[r²SCAN] NbNiB (space group #63): enthalpy of formation = -0.59 eV/atom
[HSE] LiBaP (space group #194): enthalpy of formation = -1.05 eV/atom